Calculated properties

monoclinic PbSnSSe (P2/m, monoclinic), -1% uniaxial deformation along [100]
functional: r²SCAN
maximum first-shell Sn–neighbour separation r$_{max}$: 2.967 Å
average transverse strain: 0.344 %

monoclinic ordered Sn$_{0.125}$Si$_{0.875}$ (Cm, monoclinic), (001) plane strained biaxially by +1.6%
functional: HSE
maximum first-shell Sn–neighbour separation r$_{max}$: 2.602 Å
strain perpendicular to the (001) plane: -0.968 %

orthorhombic ordered Sn$_{0.5}$Ge$_{0.5}$ (Pmna, orthorhombic)
functional: r²SCAN
maximum first-shell Sn–neighbour separation r$_{max}$: 2.823 Å

AgCuCdSnSeS3 (P1), -3% biaxial strain in the (010) plane
functional: r²SCAN
maximum first-shell Sn–neighbour separation r$_{max}$: 2.549 Å
strain perpendicular to the (010) plane: 3.770 %

Si2CSn (Fmm2), -3% biaxial strain in the (010) plane
functional: r²SCAN
maximum first-shell Sn–neighbour separation r$_{max}$: 2.171 Å
strain perpendicular to the (010) plane: 1.836 %

α-SnS (Pnma), -1.5% biaxial strain in the (001) plane
functional: HSE
maximum first-shell Sn–neighbour separation r$_{max}$: 2.635 Å
strain perpendicular to the (001) plane: 2.289 %